With PBEsol ΔSCF on r2SCAN+rVV10 geometries, we obtain for a surface Co atom (bonded to 9 Co, and to Cl of the adsorbate; 0.1 Å above the adsorbate-free surface's top heavy atom; one of 3 alike) beside reacted AlMe2Cl (split into CH3Al (on Co), CH3 (on Co) and Cl (on Co)) on bare Co(0001) surface (areal coverage of 1.19 per square nanometer) (remark: its lab check passed, but had no case like this; other products may be lower; about the mean of a spin-split line) a core-level Co 2p3/2 binding-energy shift (relative to the substrate's own line) of -0.20 eV.

With RPBE ΔSCF on r2SCAN+rVV10 geometries, we obtain for a surface Co atom (bonded to 7 Si, and to S of the adsorbate; 0.3 Å below the adsorbate-free surface's top heavy atom) beside intact adsorbed BuSH on adsorbate-free (111) surface of CoSi2 with Si/Co/Si as its top three atomic layers (areal coverage of 0.91 per square nanometer) (remark: its lab check passed, but had no case like this) a core-level Co 2p3/2 binding-energy shift (relative to the substrate's own line) of -0.17 eV.